First-principles data

r2SCAN+rVV10 predicts that TiSn2PtSe8 (P2/m) (remark: doubtful: the gap is so narrow that the bands may be inverted) has a hole effective mass (harmonic mean over directions) of 0.512 mₑ.
HSE06 gives Ba3Mn2O7 (Imm2, No. 44) (remark: doubtful: it includes the strain energy of another functional's geometry) an enthalpy of formation of -2.32 eV atom⁻¹.
PBEsol predicts that Ag2F4O2Ru (C2/m, No. 12) has a mean atomic volume of 14.5 Å^3/atom.
PBEsol gives BaCaCuGe3Zn4 (P-4m2, No. 115) ((001) plane strained biaxially by +3%, remaining dimensions unchanged) a density of states within about 0.4 eV of the Fermi energy of 0.345 states/eV per atom, an energy relative to the unstrained structure of 14.41 meV per atom and an average in-plane normal stress (+ tensile, − compressive) of 3.702 GPa.
PBEsol predicts that Al4IrNi2Ru (Pmm2, No. 25) (+2.25% biaxial strain parallel to (001)) has an energy relative to the unstrained structure of 14.09 meV per atom and an average in-plane normal stress (+ tensile, − compressive) of 7.619 GPa.
LDA predicts that ordered Mg0.25Zn0.75Se (P-4m2, No. 115) has a theoretical minimum vertical band gap of 1.351 eV.
PET-MAD-S 1.6 (machine-learned potential) predicts that PtCo3Al4 (P4/mmm) (+1.5% uniaxial strain along [110], other dimensions held) has an energy relative to the unstrained structure of 2.522 meV per atom and an applied uniaxial stress (σ > 0 for tension) of 4.385 GPa.
vdW-DF3-opt2 predicts that Ge3SeTe2 (P3m1, No. 156) has a theoretical energy band gap of 0.58 eV.
r2SCAN+SOC predicts that SrAg3 (P63/mmc) has an enthalpy of formation of -0.20 eV atom⁻¹.
SOGGA predicts that GaO4Sb (P1, No. 1) has an electron effective mass m* of 0.22 mₑ.
r²SCAN predicts that InNb3Ru4 (R-3m, No. 166) (+0.75% biaxial strain parallel to (0001)) has a theoretical energy band gap of 0.00 eV.
r2SCAN+rVV10 predicts that C20H14MnS10 (P-1, No. 2) has a magnetization M of 0.07 μ_B/atom.
mBEEF gives K3NiO2 (P4_2/mnm, No. 136) an enthalpy of formation of -1.20 eV atom⁻¹.
SevenNet-0 (machine-learned potential) gives MgTiFe4 (F-43m) a lowest optical-branch frequency at the BZ center (negative for an imaginary mode) of 131.3 1/cm.
vdW-DF-cx gives BaSr4Y4 (I4/mmm) an enthalpy of formation of 0.18 eV atom⁻¹.
r2SCAN+D3(BJ) gives NbO5V (P4/nmm, No. 129) (remark: doubtful) an electron effective mass m* of 1.57 mₑ.
r2SCAN-L predicts that Cl6CuNi (R-3, No. 148) (remark: doubtful: it includes the strain energy of another functional's geometry) has an enthalpy of formation of -0.52 eV atom⁻¹.
PBEsol gives AgCs3K2Sb2 (R-3m, No. 166) ((10-10) plane strained biaxially by -3.6%, remaining dimensions unchanged) (remark: doubtful) a hole effective mass (harmonic mean over directions) of 0.948 mₑ.
PET-MAD-S 1.6 (machine-learned potential) predicts that Ge2HfSi2Ta3 (Pm, No. 6) has a Hill-averaged shear modulus G_H of 77.77 GPa, a VRH-averaged elastic modulus E of 203.1 GPa, a Poisson's ratio (Voigt–Reuss–Hill average) of 0.306, a polycrystalline longitudinal elastic wave velocity v_l of 4.830 km/s, an isotropic aggregate V_S of 2.556 km/s and a Debye characteristic temperature from elastic data of 336.9 K.
LDA gives BeNaP (P6_3/mmc, No. 194) an enthalpy of formation of -0.48 eV atom⁻¹.
HSE06 gives AlCu5Mn (P4/mmm, No. 123) (remark: not the ground state) a magnetization M of 0.00 μ_B/atom.
DSH gives FeNb2S6 (Cm, No. 8) (+0.8% [010] uniaxial strain) a theoretical energy band gap of 1.78 eV.
PBEsol gives NbO8ScTaY (P2, No. 3) (+3% [100] uniaxial strain) a mean atomic volume of 11.9 Å^3/atom.
PBEsol gives AlGaS4Zn (I-4, No. 82) (remark: without LO-TO splitting) an ω_max(Γ) of 446 1/cm.
HSE06 gives Be2Hg2MgTe5 (Imm2, No. 44) a theoretical energy band gap of 1.37 eV.
mTASK predicts that C14H4Se12 (P2_1, No. 4) has a theoretical minimum vertical band gap of 2.070 eV.
PBEsol gives MgPb5Se3Te3 (P3m1, No. 156) a mean atomic volume of 29.3 Å^3/atom.
r²SCAN gives Cr2Se3 (P-31c, No. 163) (+2% biaxial strain parallel to (0001)) a strain perpendicular to the (0001) plane of -1.523 %.
r²SCAN gives Al3Cu3ScZr2 (Amm2, No. 38) an enthalpy of formation of -0.49 eV atom⁻¹.
PBEsol gives AsO6PbSb (P312, No. 149) a C13 of 63.51 GPa, a C33 of 120.3 GPa, a C44 of 42.81 GPa, a Poisson's ratio (Voigt–Reuss–Hill average) of 0.304, a polycrystalline longitudinal elastic wave velocity v_l of 5.172 km/s and an isotropic aggregate V_S of 2.743 km/s.
PBEsol predicts that PdSnTi6 (P-3, No. 147) has a mean atomic volume of 16.4 Å^3/atom.
DSH gives Rb2MgMnF6 (P4/mmm) (+0.5% biaxial strain in the (001) plane) (remark: not the ground state) a magnetization M of 0.50 μ_B/atom.